Calculated properties

PBEsol+DMFT run on HfCrRuAl [F-43m], chromium-site titanium, 1 in 8 finished: maximum dynamically screened moment of a d shell in the paramagnetic state = 3.121 μB, largest unscreened (instantaneous) d-shell local moment = 3.412 μB
PBEsol+DMFT run on Hf2Fe3Sn [P63/mmc], neutral iron vacancy, 36-atom cell finished: maximum dynamically screened moment of a d shell in the paramagnetic state = 1.360 μB, largest unscreened (instantaneous) d-shell local moment = 2.158 μB
PBEsol+DMFT run on HfNb3C2N2 [Cm] finished: maximum dynamically screened moment of a d shell in the paramagnetic state = 0.097 μB, largest unscreened (instantaneous) d-shell local moment = 1.642 μB, quasiparticle mass enhancement 1/Z = 1.068
PBEsol+DMFT run on Mg2NiTe3 [P6322] (remark: not the ground state) finished: maximum dynamically screened moment of a d shell in the paramagnetic state = 0.373 μB, largest unscreened (instantaneous) d-shell local moment = 1.029 μB, quasiparticle mass enhancement 1/Z = 1.728
PBEsol+DMFT run on Fe8Al7Pt [I4/mmm], close pair finished: maximum dynamically screened moment of a d shell in the paramagnetic state = 1.371 μB, largest unscreened (instantaneous) d-shell local moment = 2.080 μB
PBEsol+DMFT run on ScCoGa3 [Pm-3m] finished: maximum dynamically screened moment of a d shell in the paramagnetic state = 0.217 μB, largest unscreened (instantaneous) d-shell local moment = 1.410 μB
PBEsol+DMFT run on Ba6Ru2N6O [R-3] finished: maximum dynamically screened moment of a d shell in the paramagnetic state = 0.801 μB, largest unscreened (instantaneous) d-shell local moment = 1.699 μB
PBEsol+DMFT run on Zr2Fe3Ge [P63/mmc] finished: maximum dynamically screened moment of a d shell in the paramagnetic state = 1.159 μB, largest unscreened (instantaneous) d-shell local moment = 2.079 μB
PBEsol+DMFT run on La3MnAlS7 [P63] (remark: not the ground state) finished: maximum dynamically screened moment of a d shell in the paramagnetic state = 4.654 μB, largest unscreened (instantaneous) d-shell local moment = 4.691 μB
PBEsol+DMFT run on CoPtNiAl3 [P4/mmm] finished: maximum dynamically screened moment of a d shell in the paramagnetic state = 0.201 μB, largest unscreened (instantaneous) d-shell local moment = 1.323 μB
PBEsol+DMFT run on MnCu2Ga (110) [Fm-3m], 4.1 Å film finished: maximum dynamically screened moment of a d shell in the paramagnetic state = 3.812 μB, largest unscreened (instantaneous) d-shell local moment = 3.896 μB
PBEsol+DMFT run on CoPdNi2 [P4/mmm] finished: maximum dynamically screened moment of a d shell in the paramagnetic state = 1.427 μB, largest unscreened (instantaneous) d-shell local moment = 1.813 μB
PBEsol+DMFT run on Zr2PdSi2 [P4/mbm], neutral silicon self-interstitial, 40-atom cell finished: maximum dynamically screened moment of a d shell in the paramagnetic state = 0.019 μB, largest unscreened (instantaneous) d-shell local moment = 0.800 μB
PBEsol+DMFT run on V7Fe6 [R-3m] finished: maximum dynamically screened moment of a d shell in the paramagnetic state = 0.468 μB, largest unscreened (instantaneous) d-shell local moment = 1.925 μB, quasiparticle mass enhancement 1/Z = 1.493
PBEsol+DMFT run on Co2Ni3Cu [P4/mmm] finished: maximum dynamically screened moment of a d shell in the paramagnetic state = 1.045 μB, largest unscreened (instantaneous) d-shell local moment = 1.669 μB, quasiparticle mass enhancement 1/Z = 2.447
PBEsol+DMFT run on Hf3VC4 [Pm-3m], neutral vanadium vacancy, 32-atom cell finished: maximum dynamically screened moment of a d shell in the paramagnetic state = 0.084 μB, largest unscreened (instantaneous) d-shell local moment = 1.686 μB